First-principles data

| compound | symmetry | system | functional | remark | result |
|---|---|---|---|---|---|
| Al at the Σ11(332)[1$\bar{1}$0] STGB in bcc Mo | - | occupying Mo lattice sites, 4.3 solutes per nm² | r²SCAN | - | nearest-neighbour Al–Mo spacing (minimum) 2.53 Å; net Bader charge of the Al solute atom 1.21 e; normal expansion relative to the clean grain boundary -0.10 Å |
| Ta | Im-3m | dissolved Si | optB86b-vdW on r²SCAN geometries | the same calculation in r2SCAN missed its lab check | equilibrium interstitial diffusion activation energy Q, measured from its lowest-energy site 3.37 eV |
| low-density amorphous structure of InGaZnO$_{4}$ at 5.24 grams per cubic centimetre | - | O atom (neighbours Ga at 1.85 Å (which has 4 O), Ga at 1.86 Å (4 O), In at 2.14 Å (5 O)), no defects, quench #7 | r²SCAN | not checked against measurements; a learned potential made the glass | initial-state O 1s core-level shift (CLS) from the mean O binding energy in the defect-free film 0.28 eV |
| amorphous SiO$_{2}$ film surface with an areal OH density of 4.1/nm² | - | reaction Ru(acac)2(CO)2 → Ru(acac)2(CO)* + CO (Ru(acac)2(CO)2 = bis(acetylacetonato)dicarbonylruthenium) at a full inhibitor layer of (dimethylamino)trimethylsilane (bound by SiMe3(NMe2) + H* → SiC3H9* + C2H7N; 2.8 per nm²), less one molecule per cell,, 1.45 nm² supercell | optB88-vdW//r²SCAN+rVV10 | not checked against measurements; an unconfirmed saddle; one patch of a glass that a learned potential made; the slab has a lower form | apparent activation energy relative to the separated reactants 0.98 eV; change in transition-state energy on inhibition, inhibited minus uninhibited, most favourable site on each surface 0.51 eV |
| Ta substituting for one Al atom in the outermost atomic layer of Al-terminated Al$_{3}$Ta(110) | - | - | rev-vdW-DF2 | - | Ta height above the topmost atoms of the clean surface 0.12 Å; off-centre displacement of the tantalum atom 0.12 Å; shortest Ta–Al distance 2.73 Å; distance of the tantalum atom from the nearest neighboring tantalum atom 2.81 Å; Ta Bader charge -0.58 e; maximum host-atom displacement 0.10 Å |
| bare C54-TiSi2(001) | - | reaction BuPO3H2 → O2P(OH)Bu* + H* (by O-H scission; BuPO3H2 = butylphosphonic acid), 1.57 nm² cell, gas at 10 Pa | transition-state theory on rev-vdW-DF2//r²SCAN+rVV10 | this method missed its lab check on sticking probabilities; other bonds change too; the slab has a lower form | log10 of the rate constant of the reverse reaction in s⁻¹ at 250 °C 8.3 |
| pristine monoclinic HfO$_{2}$($\bar{1}$11) | - | surface O atom (bonded to 2 Hf, and to Zr of the adsorbate; level with the adsorbate-free surface's top heavy atom) beside intact adsorbed ZrCl4, 0.76 nm⁻² coverage | r²SCAN+rVV10 | partly dissociated, with a bond stretched by over 18% | d$_{min}$(O–Hf) 2.16 Å; longest O–Hf bond length 2.21 Å; O(surface)-Zr(adsorbate) bond distance 1.99 Å |
| LaF$_{3}$(0001) facet | - | reaction La* + 3 F* + 2 N2H4(g) → La vacancy + LaF3(N2H4)2(g) at a top La atom (originally bonded to 9 F), 1.33 nm² surface cell | r²SCAN+rVV10 | not checked against measurements | net reaction energy per atom removed 4.18 eV |
| gaseous InCl3(NH3) | - | name: amminetrichloroindium | B2GP-PLYP-D3(BJ)//ωB97X-D3(BJ) | not checked against measurements | vertical ionization potential 11.03 eV; IE_ad 10.14 eV; electron affinity (vertical) 0.37 eV; EA_ad 1.48 eV; E(neutral) − E(anion) at the anion's equilibrium geometry 2.74 eV |
| SiH3(NMe2) adsorbed on bare bixbyite In2O3(111) | - | coverage 0.56 × 10¹⁴ cm⁻², molecular state | r²SCAN+rVV10 | partly dissociated, with a bond stretched by over 18%; at best metastable, as a reacted form is lower in r2SCAN+rVV10 | adsorbate charge state from Bader charge analysis (net charge, electron gain negative) 0.34 e; vacuum level shift upon adsorption -0.16 eV |
| Os | P63/mmc | free-standing 0.87 nm diameter [10-10] nanowire, 20 atoms per repeat, 300 K, current along the wire | r²SCAN | not checked against measurements; magnetic here, unlike the bulk, perhaps spuriously; functionals differ widely on its moments | ballistic conductance for a Fermi level shift of -0.2 eV 5.11 G₀; ballistic conductance for a Fermi level shift of -0.1 eV 4.93 G₀; ballistic conductance for a Fermi level shift of +0.1 eV 4.55 G₀; ballistic conductance for a Fermi level shift of +0.2 eV 5.15 G₀ |
| Si–N bond-breaking reaction between H$_{3}$PO$_{4}$ and Si(NHSiH$_{3}$)$_{2}$F-NHSiH$_{3}$ (silicon nitride in the cluster approximation) under aqueous conditions | - | 3 additional explicit water molecules, 1 M etchant, associative pathway, not the lowest path found | LC-ωPBE-D3(BJ)/SMD//B3LYP-D4 | this method missed its lab check; ωB97M-V's Si-N barriers are far below those from measured etch rates | Gibbs energy of activation at 25 °C taken as the largest increase from the reactants or any preceding minimum 48.0 kJ mol⁻¹ |
| Al5 W1 | P6$_{3}$22, #182 | 0.2 at.% Al-rich | RPBE + dilute-defect thermodynamics | the same calculation in r2SCAN missed its lab check on diffusion in compounds | total effective activation energy (vacancy formation plus migration) for diffusion perpendicular to the c axis by Al vacancies at 300 °C 2.04 eV; total effective activation energy Q for diffusion perpendicular to the c axis by the Al antisite/vacancy defect pair at 300 °C, sum of formation and migration terms 4.68 eV; effective activation energy of diffusion perpendicular to the c axis at 300 °C, Al interstitial mechanism, formation and migration included 4.33 eV |
| Se vacancy with added H near the interface of amorphous HfO2 on monolayer WSe2 | - | 1L-WSe$_{2}$ side of interface 1, defect-interface separation 1.6 Å | HSE06+D3(BJ) | one site in one model; not checked against measurements | E$_{b}$(H) at constant q = 0 (vs. free H atom, E$_{b}$ > 0 means bound) 2.70 eV; E$_{b}$(H) at constant q = -1 (vs. free H atom, E$_{b}$ > 0 means bound) 2.74 eV; E$_{b}$(H) at constant q = -2 (vs. free H atom, E$_{b}$ > 0 means bound) 2.67 eV; binding energy (positive if bound) relative to a free H atom (Fermi level at mid-gap of monolayer WSe2) 2.70 eV; binding energy (positive if bound) relative to a free H atom (Fermi level at the CBM of monolayer WSe2) 2.67 eV |
| Pt1 Si1 | Pnma, #62 | migration of a lattice Si atom into a neighboring V_Si site, d = 3.61 Å, Δ(x, y, z) = (0, -1, 0) in fractional coordinates | PBEsol | not checked against measurements; the crystal distorts easily, so it may depend on the cell | migration barrier 1.39 eV |
| an isolated pair of neutral Tc and Ta atoms | - | lowest electronic state found, positive if the Ta end is positive | scalar-relativistic r²SCAN | - | dipole moment at R = 0.35 Å -0.09 D; dipole moment at R = 0.4 Å -0.65 D; dipole moment at R = 0.45 Å -0.84 D; dipole moment at R = 0.5 Å -0.64 D; dipole moment at R = 0.6 Å 0.69 D; dipole moment at R = 0.7 Å 0.12 D |